Simulation summary

Task: estimate the LDA result for Pca2₁ HfO2 with 3.12% Sr on cation sites, compensated by vacancies on 1.56% of O sites ((001) layer biaxially strained by +1%, one Hf31SrO63 quasirandom cell, no configurational averaging) (remark: not checked against measurements).
Answer: tr(ε^S)/3 (static, relative) 22.1, out-of-plane static relative permittivity of the film, strain-clamped 22.3, tr(ε∞)/3 5.10, static dielectric constant for E ∥ a (long axis), clamped cell 19.9, b-axis static k value at fixed strain 24.1 and polar-axis (c) static dielectric constant, strain-clamped 22.3

Q: What does rev-vdW-DF2 give for interstitial Cl in the subsurface of Al/Rh-terminated RhAl(110) (1.3 Cl nm⁻², minimum-energy site for 2.15 Å ≤ depth ≤ 4.3 Å)?
A: The lowest of the three vibrational frequencies of Cl (host atoms fixed) is 241 cm-1, the middle of the three vibrational frequencies of Cl (host atoms fixed) is 347 cm-1 and the highest of the three vibrational frequencies of Cl (host atoms fixed) is 363 cm-1.

Q: What does harmonic transition-state theory on r²SCAN+rVV10//rev-vdW-DF2 give for the elementary step CH3CHCH2* + * → CH3CCH2* + H* on θ-CuAl2(001) with Al termination (remark: the same calculation in rev-vdW-DF2 missed its lab check on barriers)?
A: The log10 of the rate constant of the forward reaction in s⁻¹ at 200 °C is -0.4, the log10 of the rate constant of the forward reaction in s⁻¹ at 300 °C is 2.0, the log10 of the rate constant of the forward reaction in s⁻¹ at 400 °C is 3.7, the lg(k_rev/s⁻¹) at 300 °C, site-normalised, unit coverages is 3.6 and the log10 γ at 300 °C, γ = reaction probability per gas-surface collision is -4.3.

Task: estimate the HSE06 on r²SCAN geometries result for an O atom (bonded to 2 In and 2 Zn; to 2 In and 1 Zn without the defect; 3.24 Å from the defect) at interstitial H (charge -1; as a hydroxyl; nearest metals In at 2.6 Å, Zn at 2.7 Å, In at 2.8 Å, Zn at 2.8 Å and Zn at 2.9 Å) in amorphous In-Zn oxide (In:Zn = 1:2) (remark: such values missed their lab check; a learned potential made the glass; metals trap two of the electrons, and in HSE06 such forms are almost never as stable as charge +1; includes a lasting rearrangement of the glass).
Answer: NQCC C_Q for ¹⁷O 4.44 MHz

Task: estimate the r2SCAN result for H interstitial in amorphous In-Ga-Zn-O (In:Ga:Zn = 1:1:2) (number of atoms: 162, sample index: 2) (remark: a learned potential made the glass; not checked against measurements; the RPA puts such levels lower in energy).
Answer: thermodynamic transition level (+1/-1) below EC (most favorable site per charge state, only hydride configurations at q = -1) -0.72 eV and (+1/-1) charge transition level below the conduction band minimum, between the most stable site of each charge state -0.30 eV

Q: What does PBEsol on HSE06 geometries give for F on O's site next to Mg on Si's site in α-quartz SiO2 (space group P3221) (charge 0, spin 1/2, about C1 symmetry, nucleus: O with 1 Si at 1.67 Å and 1 Mg at 1.99 Å, with the most spin) (remark: HSE06, which gave the structure, may spread the hole too far)?
A: The Fermi contact hyperfine coupling a_iso of ¹⁷O is -16.7 MHz, the b(¹⁷O) in A∥ = a + 2b is -81.5 MHz, the nuclear quadrupole coupling constant of ¹⁷O is -8.09 MHz and the spin density integrated over the atom's Voronoi cell is 0.558 electrons.

Q: What does rev-vdW-DF2 give for CH2C(CH)CH2* on O-precovered Ru(0001), 12.6 O nm⁻² (surface cell area 1.59 nm²) (remark: this method missed its lab check on clean surfaces; the clean surface's cell may differ in width)?
A: The ΔE_ads relative to the clean surface (positive = weaker adsorption) is 1.70 eV.

Q: What does r²SCAN+rVV10 give for the etch step XeF2(g) → F (on 3 Ti) + XeF (near the surface, with no covalent bond to it) (XeF2 breaking its Xe-F bond) on bare TiN(111), ending in Ti (0.93 nm² surface cell) (remark: not checked against measurements; no saddle was found; r2SCAN+rVV10's magnetism here may be an artefact)?
A: The reaction barrier with respect to the path's starting point is 0.00 eV.

Q: What does B2GP-PLYP-D3(BJ)//ωB97X-D3(BJ) give for the gas-phase dissociation ZrF(NMe2)2 → Zr(NMe2)2 + F (remark: not checked against measurements; a ground state's spin is unsure)?
A: The 0 K bond dissociation energy is 6.98 eV.

Task: estimate the CCSD(T)//ωB97X-D3(BJ) result for the gas-phase dissociative electron attachment e⁻ + NCl2Br → NCl2⁻ (as loosely held pieces) + Br (remark: not checked against measurements).
Answer: 0 K thermochemical threshold energy -1.07 eV

Task: estimate the HISS + transition-state theory with a kT/h prefactor result for O vacancy in the vicinity of the a-Al2O3/a-HfO2 interface (0.1 Å into the amorphous Al2O3 from interface 1, total charge +1, reaction: H in the O vacancy → the vacancy + H on a nearby anion) (remark: one path at one site in one model; not checked against measurements).
Answer: order of magnitude, log10(k/s⁻¹), of the forward rate with zero-point vibrational energy correction at 125 °C -15.3 and order of magnitude, log10(k/s⁻¹), of the forward rate with zero-point vibrational energy correction at 400 °C -3.5

Q: What does RPA+rSE@PBEsol//r²SCAN+rVV10 give for GaMe3 adsorbed on bare anatase TiO2(101) (coverage 0.86 × 10¹⁴ cm⁻², molecular state) (remark: not checked against measurements)?
A: The adsorption energy (negative if bound) is -1.35 eV.

Task: estimate the r²SCAN with HSE06 band edges result for As replacing O (As_{O}) in orthorhombic ordered Hf0.5Zr0.5O2 (space group Cmmm) (occupying the 4g lattice site, which has 1 hafnium and 2 zirconium nearest neighbours at 2.10 Å on average, grown to best favour this defect, with arsenic and oxygen chemical potentials of 0 eV and -4.18 eV measured from their elemental values) (remark: the host itself is unstable; the chemical potentials are unsure; not checked against measurements).
Answer: defect formation energy with EF halfway between the VBM and CBM 3.20 eV

Task: estimate the PBEsol on r²SCAN+rVV10 geometries result for rock-salt MgO with 2 Be for Mg in 16 formula units (one quasi-random cell, (001) film clamped to the lattice of TiN, space group P1, pseudocubic axes a ≤ b) (remark: not checked against measurements).
Answer: mean Born effective charge Z*aa of O -1.97 e, mean Born effective charge Z*bb of O -1.97 e and mean Born effective charge Z*cc of O -1.95 e

Task: estimate the r2SCAN result for Sb-doped 4H-SiC (P6₃mc, 1.0×10²¹ cm⁻³, 2.08% of C sites substituted) (periodic array of neutral dopants, site beside 4 Si (hexagonal), at the undoped r2SCAN lattice, site symmetry 3m) (remark: not checked against measurements; another form is close in energy, and other methods may prefer it).
Answer: c-axis strain εc for an unconstrained cell 0.790 %, lattice strain ε⊥c for an unconstrained cell 0.762 %, Δa/a per unit doping concentration 7.65 Å³ and calculated shift in band-gap energy when only the dopants' lattice strain is included 0.000 eV

Task: estimate the r²SCAN + T-matrix and Boltzmann transport result for La replacing Si (La_{Si}) in 3C-silicon carbide (space group F-43m) (N_defect = 1e20 cm^-3, charge state -1, free-carrier scattering omitted) (remark: this method missed its lab check on dopants that give free carriers; the defect's scattering is probably a little low).
Answer: average rate of phonon scattering by defects at 2 THz from bond-stiffness changes alone 0.69 ns⁻¹, average rate of phonon scattering by defects at 3 THz from bond-stiffness changes alone 4.5 ns⁻¹, average rate of phonon scattering by defects at 4 THz from bond-stiffness changes alone 26 ns⁻¹, average rate of phonon scattering by defects at 6 THz from bond-stiffness changes alone 370 ns⁻¹, average rate of phonon scattering by defects at 8 THz from bond-stiffness changes alone 150 ns⁻¹ and average rate of phonon scattering by defects at 12 THz from bond-stiffness changes alone 54 ns⁻¹

Q: What does transition-state theory on r²SCAN+rVV10 give for the reaction [CH3S]* + Mo(CO)6 → [CH3S]Mo(CO)5* + CO at a full inhibitor layer of methanethiol (bound by MeSH → CH3S* + ½ H2; 7.8 per nm²) on clean Mo(110) (1.54 nm² supercell, gas pressure 10 Pa) (remark: not checked against measurements; a product has no bond to the surface, and might desorb; from a constrained structure, not a true saddle; with estimated vibrations)?
A: The log10 of the rate constant of the reverse reaction in s⁻¹ at 250 °C is 3.9.

Q: What does LC-ωPBE-D3(BJ)/SMD//B3LYP-D4 give for the breaking of the Si-N bond by HF2⁻(aq) in SiN_x modeled as the cluster Si(OH)3-N(SiH3)2 (3 extra explicit H2O, [etchant] = 1 M, associative pathway) (remark: this method missed its lab check)?
A: The Gibbs free energy of the reactant complex relative to the separated reactants at 25 °C is 14.5 kJ mol⁻¹, the relative Gibbs energy of TS1 (Si-F formation, 25 °C, separated reactants taken as zero) is 59.6 kJ mol⁻¹, the relative free energy ΔG of the adduct IM1 at 25 °C (separated reactants taken as zero) is 35.2 kJ mol⁻¹, the Gibbs free energy of the second transition state (H transfer) relative to the separated reactants at 25 °C is 70.1 kJ mol⁻¹, the relative free energy at 25 °C of the adduct formed as the second intermediate, with the sum of the isolated reactants set to zero is 24.2 kJ mol⁻¹ and the free energy at 25 °C of the third activated complex (cleavage of the Si-N bond) with the separated reactants taken as zero is 30.0 kJ mol⁻¹.

Task: estimate the r2SCAN result for substitutional Re on the Rh site at the (111) intrinsic stacking fault in cubic Rh (rhodium metal) (space group Fm-3m).
Answer: Q_Bader(Re), site nearest the fault plane 0.64 e, shortest interatomic distance from Re at the site adjacent to the fault plane (closest site) 2.655 Å, QTAIM charge of Re at a site remote from the fault 0.65 e, shortest bond length of Re in the bulk-like region away from the fault 2.663 Å and relaxation volume far from the fault 0.7 Å³

Q: What does r²SCAN with semicore states give for an In atom (bonded to 6 O at 2.12 to 2.42 Å) in amorphous InGaZnO4 (a-InGaZnO4) (melt-quench model no. 3, without defects) (remark: such values missed their lab check, which had only other elements; a learned potential made the glass)?
A: The nuclear quadrupole interaction constant C_Q(¹¹⁵In) is 99 MHz.

Q: What does transition-state theory on PBE0-D3(BJ) give for the gas-phase reaction SiH3(NMe2) + H2O → SiH3(OH) + HNMe2 (remark: not checked against measurements; the barrier from the reactants' complex may be much higher)?
A: The log10 of the reaction frequency per molecule (s⁻¹) in 100 Pa of co-reactant at 200 °C is -4.3, the log10 of the reaction frequency per molecule (s⁻¹) in 100 Pa of co-reactant at 300 °C is -3.2 and the log10 of the reaction frequency per molecule (s⁻¹) in 100 Pa of co-reactant at 400 °C is -2.4.

Task: estimate the PBEsol ΔSCF on r²SCAN geometries result for N replacing O paired with Nb replacing Sn (N_{O}–Nb_{Sn}) in cassiterite (stannic oxide) (charge 0, atom: Nb with 1 N at 1.86 Å and 5 O at 2.02 to 2.19 Å, part of the defect) (remark: such values missed their lab check, which had only other elements; less sure, as charge may have moved towards the hole).
Answer: Nb 3d core-level binding energy shift relative to substitutional Nb on the Sn site in charge state +1 -1.20 eV

Q: What does LAK on r²SCAN geometries give for an O atom (bonded to 4 In at 2.15 to 2.37 Å) in amorphous In2O3 (defect-free, quenched sample 4) (remark: such values missed their lab check; a learned potential made the glass)?
A: The NQCC C_Q for ¹⁷O is -1.46 MHz.

Q: What does ωB97X-D3(BJ) give for gaseous Zr(OEt)2 (name: diethoxozirconium) (remark: a ground state's spin is unsure)?
A: The Zr partial atomic charge (Hirshfeld) is 0.36 e and the Hirshfeld charge on each ethoxo ligand is -0.18 e.

Q: What does PBE0-D3(BJ)/SMD//B3LYP-D4 give for the aqueous cleavage of the Ga-O bond of Ga(OH)2(H2O)-OGa(OH)2(H2O) (a cluster model of Ga2O3) by H2PO4⁻ (3 further explicit waters, etchant at 1 mol/L, a path on which the metal first binds the new group) (remark: this method missed its lab check; includes the metal's uptake of water; the metal may hold too few waters; forms with a further bridge, which can be much lower, were left out)?
A: The Gibbs free energy of the reactant complex relative to the separated reactants at 25 °C is -30.2 kJ mol⁻¹, the relative Gibbs energy of TS1 (Ga-O formation, 25 °C, separated reactants taken as zero) is -0.6 kJ mol⁻¹, the Gibbs energy with respect to the infinitely separated reactants of the intermediate with the bond intact and a new group other than water coordinated to the metal at 25 °C is -45.0 kJ mol⁻¹, the Gibbs energy of the Ga–O cleavage transition state (TS2) at 25 °C measured from the reactants at infinite separation is -20.0 kJ mol⁻¹ and the G_rel of the product complex (25 °C, reference: infinitely separated reactants) is -27.1 kJ mol⁻¹.

Task: estimate the B3LYP-D4/C-PCM result for the aqueous cleavage of the Hf-O bond of Hf(OH)3-OZr(OH)3 (a cluster model of doped or mixed HfO2) by H2O2 (keeping its O-O bond) (plus 3 explicit H2O, etchant conc. 1 M, route beginning with attachment of the incoming group to the metal) (remark: this method missed its lab check; the metal has fewer neighbors than in many solids, so may react far more easily than its film; the metal may hold too few waters; ωB97M-V's barriers on metals are below measured ones; forms with a further bridge, which can be much lower, were left out).
Answer: Gibbs free energy at 25 °C of the upper point relative to the lower point (points taken from the ωB97M-V barrier) 50.0 kJ mol⁻¹

Task: estimate the r2SCAN result for heavily Sn-doped ZnO (P6₃mc) at a doping level of 5.9×10²⁰ cm⁻³ (1.39% of Zn replaced) (r2SCAN cell size and shape kept as before doping, periodically spaced neutral dopants, local point group 3m) (remark: not checked against measurements).
Answer: average Sn nearest-neighbor distance 2.103 Å, min. NN distance of Sn 2.096 Å, length of the longest bond between tin and its nearest neighbours 2.123 Å, displacement Δr of Sn relative to the host lattice site 0.03 Å and average distance from the original host atom to its nearest neighbors before substitution 1.973 Å

Q: What does transition-state theory on ωB97M(2)//PBE0-D3(BJ) give for the gas-phase reaction SnMe3(NHiPr) → SnHMe3 + HN=CMe2 (remark: not checked against measurements)?
A: The log10 of the HPL rate constant k∞ in s⁻¹ at 200 °C is -13.7, the log10 of the HPL rate constant k∞ in s⁻¹ at 300 °C is -8.9 and the log10 of the HPL rate constant k∞ in s⁻¹ at 400 °C is -5.6.

Q: What does rev-vdW-DF2//r²SCAN+rVV10 give for the reaction O-HfBr3* + H2O → O-HfBr2(OH)* + HBr (co-reactant's ligand exchange; following O-H* + HfBr4 → O-HfBr3* + HBr; the grafted Hf is bonded to two O and one OH of the surface) on monoclinic HfO2(-111) with hydroxyl coverages of 2.3 OH/nm² (terminal) and 2.3 OH/nm² (bridging) (1.31 nm² surface cell) (remark: not checked against measurements; other bonds change too)?
A: The overall reaction energy, from separated reactants to separated products is 0.17 eV, the reaction energy from separated reactants to adsorbed products, before desorption is -0.33 eV and the energy needed to release the adsorbed product into the gas phase is 0.50 eV.

Task: estimate the harmonic transition-state theory on r²SCAN+rVV10//rev-vdW-DF2 result for the reaction BHF* → BF* + H* on Ir(211) (remark: the same calculation in rev-vdW-DF2 missed its lab check on barriers; the saddle is mainly another motion than the bond's breaking).
Answer: log10 of the rate constant of the forward reaction in s⁻¹ at 200 °C 12.4, log10 of the rate constant of the forward reaction in s⁻¹ at 300 °C 12.5, log10 of the rate constant of the forward reaction in s⁻¹ at 400 °C 12.5 and lg(k_rev/s⁻¹) at 300 °C, site-normalised, unit coverages -3.3

Q: What does r2SCAN give for the hcp Ru(0001) / 2 atomic planes of bcc Mo(110) / hcp Ru(0001) junction (listed from the bottom up, matched at 15:14:15 surface cells, strained by up to 1.8%, each crystal's close-packed rows turned from the last one's by 11° then 11°) (remark: an idealized interface)?
A: The interlayer spacing at the bottom Ru/Mo interface is 2.28 Å and the minimum Ru-Mo distance between the bottom Ru layer and the Mo layer is 2.45 Å.

Task: estimate the a collision-limit estimate on PBE0-D3(BJ) result for the gas-phase reaction ScCp3 → ScCp2 + Cp (remark: not checked against measurements).
Answer: upper-limit estimate of log10(k∞ / s⁻¹) at T = 200 °C -10.2, upper-limit estimate of log10(k∞ / s⁻¹) at T = 300 °C -4.7 and upper-limit estimate of log10(k∞ / s⁻¹) at T = 400 °C -0.9